According to DFT (LDA), TiHfCN (I$\bar{4}$m2) (remark: doubtful: it includes the strain energy of another functional's geometry) has a formation energy per atom of -1.57 eV per atom. According to WC, ordered Ta$_{0.5}$Nb$_{0.5}$Bi (Imm2) has a formation energy per atom of 0.38 eV per atom. According to PBE+D3(BJ), ZnSn$_7$O$_8$ (I4mm) has a formation energy per atom of -1.34 eV per atom. At the DFT-r2SCAN level, MnNi6Al (P4/mmm) (remark: doubtful: it includes the strain energy of another functional's geometry) shows a formation energy per atom of -0.31 eV per atom.